First-principles data

Task: estimate the r2SCAN+rVV10 result for the reaction AlMe2(OiPr) → C5H12AlO* + H* (by C-H scission, on the surface's metal atoms; AlMe2(OiPr) = isopropoxodimethylaluminium) on bare TiN(100) slab (1.16 nm² cell).
Answer: Bader net atomic charge of the reacting Ti at the saddle point 1.86 e, Bader net atomic charge of the reacting C at the saddle point -1.05 e and Bader net atomic charge of the reacting H at the saddle point -0.26 e

Task: estimate the r2SCAN+rVV10 result for the etch step F2(g) → F (on 1 O) + F (on 1 Ti) (F2 breaking its F-F bond) on clean rutile TiO2(110) surface (1.15 nm² cell) (remark: sensitive to the slab's thickness).
Answer: QTAIM charge of the reacting Ti atom in the transition state 2.34 e and QTAIM charge of the reacting O atom in the transition state -1.01 e

Task: estimate the r2SCAN+rVV10 result for the reaction HfCpCl3 → HfCl3* + C5H5* (HfCpCl3 = trichloro(cyclopentadienyl)hafnium) on bare (001) face of TiSi2 in the C54 structure (Strukturbericht notation) (1.57 nm² cell) (remark: other bonds change too; the slab has a lower form).
Answer: Bader net atomic charge of the reacting Ti at the saddle point 1.36 e and Bader net atomic charge of the reacting Hf at the saddle point 1.76 e